Crystal & Space group & Method & Remark & Result \\
\hline
YTeF & Cmcm, #63 & HISS & - & hole mass (harmonic mean over directions) 0.426 m_e; shear modulus (Hill average) 24.46 GPa; Young's modulus (Hill average) 62.92 GPa; highest zone-centre vibration of the computed cell 436.6 cm⁻¹; Poisson's ratio (Hill average) 0.286; longitudinal speed of sound in a polycrystal 3.943 km/s \\
MgCaS$_2$ & Cmcm, #63 & revTPSS & doubtful & hole mass (harmonic mean over directions) 0.533 m_e \\
Al$_2$RuZr & F$\bar{4}$3m, #216 & SCAN+rVV10 & - & hole mass (harmonic mean over directions) 0.416 m_e \\
SnMg$_4$Ca$_4$Ge$_3$ & I4mm, #107 & DFT (r2SCAN) & - & hole mass (harmonic mean over directions) 0.220 m_e; highest zone-centre vibration of the computed cell 306.7 cm⁻¹; energy of mixing from CaMgSn and CaMgGe in the P4/nmm structure 11.59 meV/atom \\
Zn$_2$Mg$_2$STe$_2$Se & Pm, #6 & TASK & - & hole mass (harmonic mean over directions) 0.530 m_e \\
Cs2H2FI3 & Fmm2 & vdW-DF3-opt2 & - & hole mass (harmonic mean over directions) 0.733 m_e \\
Be4CdSSe4 & Imm2 & DFT (r2SCAN) & - & hole mass (harmonic mean over directions) 0.438 m_e; shear modulus (Hill average) 44.02 GPa; Young's modulus (Hill average) 110.5 GPa; Poisson's ratio (Hill average) 0.256; longitudinal speed of sound in a polycrystal 5.500 km/s \\
Mg2ZnS2Se & Cmc21 & r²SCAN+D4 & - & hole mass (harmonic mean over directions) 0.664 m_e \\
ZnCd3O8 & R-3 & DFT (PBEsol) & - & hole mass (harmonic mean over directions) 1.120 m_e; shear modulus (Hill average) 42.82 GPa; Young's modulus (Hill average) 115.6 GPa; highest zone-centre vibration of the computed cell 885.1 cm⁻¹; energy of mixing from ZnO2 and CdO2 in the Pa-3 structure 19.29 meV/atom; Poisson's ratio (Hill average) 0.349 \\
Cd$_2$AgCuBa$_2$S$_5$ & Cm, #8 & DFT (r2SCAN) & - & hole mass (harmonic mean over directions) 0.937 m_e; highest zone-centre vibration of the computed cell 304.3 cm⁻¹; energy of mixing from Ba2Cu2Cd2S5 and Ba2Ag2Cd2S5 in the C2/m structure 1.441 meV/atom \\
Bi$_2$S$_2$Se & R$\bar{3}$m, #166 & r²SCAN+D3(BJ) & - & hole mass (harmonic mean over directions) 0.714 m_e \\
ZnCd$_2$BeS$_4$ & R3m, #160 & DFT (r2SCAN) & - & hole mass (harmonic mean over directions) 0.502 m_e \\
AlLaS$_2$ & Pmn2$_1$, #31 & HISS & doubtful & hole mass (harmonic mean over directions) 0.770 m_e \\
W$_2$GaAlSc$_2$O$_{12}$ & P$\bar{3}$, #147 & DFT (PBEsol) & - & hole mass (harmonic mean over directions) 1.020 m_e; shear modulus (Hill average) 97.06 GPa; Young's modulus (Hill average) 248.9 GPa; highest zone-centre vibration of the computed cell 809.0 cm⁻¹; energy of mixing from ScAlWO6 and ScGaWO6 in the P-31c structure -0.603 meV/atom; Poisson's ratio (Hill average) 0.282 \\
InAl2GaTeSe3 & Cm & HSE06+D3(BJ) & - & hole mass (harmonic mean over directions) 0.333 m_e; shear modulus (Hill average) 19.16 GPa; Young's modulus (Hill average) 48.05 GPa; highest zone-centre vibration of the computed cell 388.9 cm⁻¹; energy of mixing from InGa3TeSe3 and InAl3TeSe3 in the Cm structure -11.99 meV/atom; Poisson's ratio (Hill average) 0.254 \\
V$_3$TaZn$_6$O$_{16}$ & Cm, #8 & DFT (r2SCAN) & - & hole mass (harmonic mean over directions) 1.697 m_e; highest zone-centre vibration of the computed cell 888.8 cm⁻¹; energy of mixing from Zn3V2O8 and Zn3Ta2O8 in the Cmce structure -0.540 meV/atom \\